crystal & symmetry & theory & computed band gap E$_g$ [eV] \\
\hline
LiRhAl2 & Cmme & DFT (PBEsol) & 0.0 \\
Cu27Se16 & P2 & r2SCAN meta-GGA & 0.0 \\
Be$_3$Br$_6$Hg & R$\bar{3}$, no. 148 & HSE06 hybrid DFT & 3.8 \\
Cd$_2$GeMgTe$_4$ & I$\bar{4}$, no. 82 & HSE06 hybrid DFT & 1.6 \\
Ca$_3$LiO$_6$Pt & R$\bar{3}$c, no. 167 & r2SCAN meta-GGA & 0.0 \\
In$_2$Se$_4$Si & I222, no. 23 & HSE06 hybrid DFT & 2.0 \\
B$_2$BeO$_4$ & I$\bar{4}$, no. 82 & r2SCANh & 8.6 \\
Hf$_3$O$_{20}$Sn$_7$ & Cmmm, no. 65 & r2SCAN meta-GGA & 2.3 \\
Lu8Al4C9 & P2/m & r2SCAN meta-GGA & 0.0 \\
As$_4$Cs$_4$GeSi & I222, no. 23 & HSE06 hybrid DFT & 1.6 \\
AsMg$_6$N$_2$P & Pmn2$_1$, no. 31 & HSE06 hybrid DFT & 2.3 \\
WMnB & Pnma & r2SCAN meta-GGA & 0.0 \\